Simulation summary

Ta6C5 in C2/m, #12
functional: r²SCAN
mean distance between the tantalum site and the 5 closest atoms: 2.208 Å